free pair of neutral cobalt and mercury atoms, lowest electronic state found, positive when Hg carries the partial positive charge
functional: scalar-relativistic r²SCAN
dipole moment (0.35 Å apart): -1.81 D
dipole moment (0.4 Å apart): -0.76 D
dipole moment (0.45 Å apart): 0.71 D
dipole moment (0.5 Å apart): 0.78 D
dipole moment (0.6 Å apart): 1.27 D
dipole moment (0.7 Å apart): 2.16 D

gaseous RuH2(dmbd)(CO)2, dmbd: 2,3-dimethylbutadiene
functional: ωB97X-D3(BJ)
remark: a species has a lower, rearranged form
dipole moment: 2.88 D

an isolated pair of neutral S and Mo atoms, lowest electronic state found, positive if the Mo end is positive
functional: scalar-relativistic r²SCAN
dipole moment (0.5 Å apart): -2.69 D
dipole moment (0.6 Å apart): -0.48 D
dipole moment (0.7 Å apart): 2.71 D
dipole moment (0.8 Å apart): 2.75 D
dipole moment (0.9 Å apart): 1.39 D
dipole moment (1 Å apart): 1.12 D

gaseous CoCp(CO)(NH3)
functional: PBE0-D3(BJ)
remark: a ground state's spin is unsure
dipole moment: 4.83 D
HOMO energy: -4.84 eV
calculated HOMO-LUMO gap: 3.96 eV
zero-point energy: 338.5 kJ/mol
standard entropy at 298 K: 441 J/(mol K)
harmonic wavenumber of the strongest infrared band: 2075 cm-1

free pair of neutral titanium and gallium atoms, lowest electronic state found, positive when Ga carries the partial positive charge
functional: scalar-relativistic r²SCAN
dipole moment (0.6 Å apart): -2.69 D
dipole moment (0.7 Å apart): -3.39 D
dipole moment (0.8 Å apart): -3.94 D
dipole moment (0.9 Å apart): -5.80 D
dipole moment (1 Å apart): -5.68 D
dipole moment (1.1 Å apart): -6.07 D

an isolated pair of neutral Li and Os atoms, lowest electronic state found, positive if the Os end is positive
functional: scalar-relativistic r²SCAN
dipole moment (0.9 Å apart): 1.63 D
dipole moment (1 Å apart): 1.28 D
dipole moment (1.1 Å apart): 0.86 D
dipole moment (1.2 Å apart): 0.38 D
dipole moment (1.3 Å apart): -2.20 D
dipole moment (1.4 Å apart): -2.27 D

gaseous Co(acac)3, acac: acetylacetonate
functional: PBE0-D3(BJ)
dipole moment: 0.02 D
HOMO energy: -6.29 eV
calculated HOMO-LUMO gap: 5.30 eV
zero-point energy: 899.6 kJ/mol
standard entropy at 298 K: 677 J/(mol K)

gaseous Sb(SiH3)3
functional: PBE0-D3(BJ)
dipole moment: 0.07 D
HOMO energy: -7.13 eV
calculated HOMO-LUMO gap: 6.39 eV
zero-point energy: 195.0 kJ/mol
standard entropy at 298 K: 411 J/(mol K)
harmonic wavenumber of the strongest infrared band: 844 cm-1